Calculated properties

| Compound | Case | Method | Remark | Result |
|---|---|---|---|---|
| gas-phase conversion of ZrCl4 to Zr(PH2)Cl3 via protonolysis by PH3 with release of HCl | - | ωB97M-V//ωB97X-D3(BJ) | this method missed its lab check on transition metals' reaction enthalpies | H(products) − H(reactants) at 298 K 142.4 kJ/mol; molar Gibbs energy change on reaction at 100 °C and a pressure of 1 bar 134.4 kJ/mol; molar Gibbs energy change on reaction at 200 °C and a pressure of 1 bar 132.1 kJ/mol; molar Gibbs energy change on reaction at 300 °C and a pressure of 1 bar 129.7 kJ/mol; molar Gibbs energy change on reaction at 400 °C and a pressure of 1 bar 127.1 kJ/mol |
| the gas-phase protolysis TaH(CH3)2Cl2 + H2 → TaH2(CH3)Cl2 + CH4 | - | PW6B95-D3(BJ)//ωB97X-D3(BJ) | the same calculation in ωB97M-V missed its lab check on transition metals' reaction enthalpies | H(products) − H(reactants) at 298 K -10.0 kJ/mol |
| abstraction reaction MoF6 + GeH3 → MoF5 + GeH3F in the gas phase | - | CCSD(T)//ωB97X-D3(BJ) | the same calculation in ωB97M-V missed its lab check on transition metals' reaction enthalpies | H(products) − H(reactants) at 298 K -176.8 kJ/mol |
| gas-phase ligand exchange MoO2F2 + Al(N(CH3)2)3 → MoO2(N(CH3)2)F + Al(N(CH3)2)2F | - | ωB97M-V//ωB97X-D3(BJ) | not checked against measurements | H(products) − H(reactants) at 298 K -84.7 kJ/mol; molar Gibbs energy change on reaction at 100 °C and a pressure of 1 bar -93.7 kJ/mol; molar Gibbs energy change on reaction at 200 °C and a pressure of 1 bar -96.0 kJ/mol; molar Gibbs energy change on reaction at 300 °C and a pressure of 1 bar -98.3 kJ/mol; molar Gibbs energy change on reaction at 400 °C and a pressure of 1 bar -100.6 kJ/mol |
| vapor-phase conversion of RhCl3 to Rh(N(CH3)2)Cl2 by ligand exchange with SiH3N(CH3)2 (byproduct SiH3Cl) | - | CCSD(T)//ωB97X-D3(BJ) | not checked against measurements; a ground state's spin is unsure | H(products) − H(reactants) at 298 K -61.5 kJ/mol |
| gas-phase oxidative addition Ru(acac)2(CO) + SiH2Cl2 → RuH(SiHCl2)(acac)2(CO) | acac: acetylacetonate | r²SCAN-D4//ωB97X-D3(BJ) | the same calculation in ωB97M-V missed its lab check on transition metals' reaction enthalpies; the bond is only partly broken in the product | H(products) − H(reactants) at 298 K -101.6 kJ/mol |
| abstraction reaction Zn(C2H5)2 + CH3 → Zn(C2H4)(C2H5) + CH4 in the gas phase | - | PW6B95-D3(BJ)//ωB97X-D3(BJ) | - | H(products) − H(reactants) at 298 K -57.5 kJ/mol |
| gas-phase ligand exchange Ir(Me-amd)(CO)2 + Al(CH3)3 → Ir(CH3)(CO)2 + Al(Me-amd)(CH3)2 | Me-amd: N,N'-dimethylacetamidinate | PW6B95-D3(BJ)//ωB97X-D3(BJ) | not checked against measurements | H(products) − H(reactants) at 298 K 25.7 kJ/mol |
| homogeneous gas reaction in which HfI4 and TiCl4 swap ligands to yield HfClI3 and TiCl3I | - | PW6B95-D3(BJ)//ωB97X-D3(BJ) | not checked against measurements | H(products) − H(reactants) at 298 K -5.0 kJ/mol |
| gas-phase protolysis Rh(acac)(cod) + CH3CH(CH3)OH → Rh(CH3CH(CH3)O)(cod) + Hacac | Hacac: acetylacetone (enol), acac: acetylacetonate, cod: 1,5-cyclooctadiene | ωB97M-V//ωB97X-D3(BJ) | this method missed its lab check on transition metals' reaction enthalpies | H(products) − H(reactants) at 298 K 128.7 kJ/mol; molar Gibbs energy change on reaction at 100 °C and a pressure of 1 bar 124.4 kJ/mol; molar Gibbs energy change on reaction at 200 °C and a pressure of 1 bar 123.5 kJ/mol; molar Gibbs energy change on reaction at 300 °C and a pressure of 1 bar 122.6 kJ/mol; molar Gibbs energy change on reaction at 400 °C and a pressure of 1 bar 121.7 kJ/mol |
| gas-phase reaction Ru(cyclo[CHCHCHCHN])(EtCp) + Si(CH3)(OSiH3)3 → Ru(cyclo[CHCHCHCHN])(CH3) + Si(OSiH3)3(cyclo[C(CH2CH3)CHCHCHCH]) | second reactant: a molecular model of a methyl; surface modeled: a low-k organosilicate | r²SCAN-D4//ωB97X-D3(BJ) | not checked against measurements | H(products) − H(reactants) at 298 K 357.3 kJ/mol |
| the gas-phase ligand exchange Pt(CH3)2(cod) + AlH(CH3)2 → PtH(CH3)(cod) + Al(CH3)3 | cod: 1,5-cyclooctadiene | PBE0-D3(BJ)//ωB97X-D3(BJ) | not checked against measurements | H(products) − H(reactants) at 298 K -39.8 kJ/mol |
| homogeneous gas reaction in which Mo(CH3)Cl3 and Al(CH3)3 swap ligands to yield Mo(CH3)2Cl2 and Al(CH3)2Cl | - | PBE0-D3(BJ)//ωB97X-D3(BJ) | not checked against measurements | H(products) − H(reactants) at 298 K -41.8 kJ/mol |
| vapor-phase conversion of RuF5 to Ru(N(CH3)2)F4 by protonolysis with HN(CH3)2 (byproduct HF) | - | r²SCAN-D4//ωB97X-D3(BJ) | the same calculation in ωB97M-V missed its lab check on transition metals' reaction enthalpies | H(products) − H(reactants) at 298 K -120.9 kJ/mol |
| gas-phase conversion of In(CH3)2Cl to In(CH3)Cl2 via protonolysis by HCl with release of CH4 | - | CCSD(T)//ωB97X-D3(BJ) | - | H(products) − H(reactants) at 298 K -127.4 kJ/mol |
| gas-phase oxidative addition WCp2 + HBr → WHCp2Br | - | PW6B95-D3(BJ)//ωB97X-D3(BJ) | the same calculation in ωB97M-V missed its lab check on transition metals' reaction enthalpies; strong spin-orbit coupling is left out | H(products) − H(reactants) at 298 K -244.5 kJ/mol |
| homogeneous gas reaction in which Pt(CH3)F5 and Al(CH3)3 swap ligands to yield Pt(CH3)2F4 and Al(CH3)2F | - | ωB97M-V//ωB97X-D3(BJ) | not checked against measurements; a species has a lower, rearranged form; strong spin-orbit coupling is left out; a species is a high-lying triplet, not what would really form | H(products) − H(reactants) at 298 K -414.3 kJ/mol; molar Gibbs energy change on reaction at 100 °C and a pressure of 1 bar -409.3 kJ/mol; molar Gibbs energy change on reaction at 200 °C and a pressure of 1 bar -408.1 kJ/mol; molar Gibbs energy change on reaction at 300 °C and a pressure of 1 bar -406.8 kJ/mol; molar Gibbs energy change on reaction at 400 °C and a pressure of 1 bar -405.5 kJ/mol |
| the gas-phase abstraction Rh(EtCp)(chd) + Br → Rh(cyclo[C(CHCH3)CHCHCHCH])(chd) + HBr | chd: 1,3-cyclohexadiene | PW6B95-D3(BJ)//ωB97X-D3(BJ) | the same calculation in ωB97M-V missed its lab check on transition metals' reaction enthalpies | H(products) − H(reactants) at 298 K 0.3 kJ/mol |
| the gas-phase oxidative addition Ir(hfac)(CO) + N2H4 → Ir(hfac)(NH2)2(CO) | hfac: hexafluoroacetylacetonate | r²SCAN-D4//ωB97X-D3(BJ) | the same calculation in ωB97M-V missed its lab check on transition metals' reaction enthalpies | H(products) − H(reactants) at 298 K -253.7 kJ/mol |
| the gas-phase oxidative addition TaHCp2 + Si2H6 → TaH(SiH3)2Cp2 | - | r²SCAN-D4//ωB97X-D3(BJ) | the same calculation in ωB97M-V missed its lab check on transition metals' reaction enthalpies; strong spin-orbit coupling is left out | H(products) − H(reactants) at 298 K -164.0 kJ/mol |
| homogeneous gas reaction in which MoF5 and BCl3 swap ligands to yield MoClF4 and BCl2F | - | PW6B95-D3(BJ)//ωB97X-D3(BJ) | not checked against measurements | H(products) − H(reactants) at 298 K -67.7 kJ/mol |
| the gas-phase ligand exchange InHF2 + AlH3 → InH2F + AlH2F | - | CCSD(T)//ωB97X-D3(BJ) | not checked against measurements | H(products) − H(reactants) at 298 K -134.5 kJ/mol |
| the gas-phase protolysis RhH2Cl + H2 → RhH3 + HCl | - | r²SCAN-D4//ωB97X-D3(BJ) | the same calculation in ωB97M-V missed its lab check on transition metals' reaction enthalpies | H(products) − H(reactants) at 298 K 30.3 kJ/mol |
| insertion TaF5(g) + SiHCl(g) → Ta(SiHClF)F4(g) | - | CCSD(T)//ωB97X-D3(BJ) | the same calculation in ωB97M-V missed its lab check on transition metals' reaction enthalpies | H(products) − H(reactants) at 298 K -138.8 kJ/mol |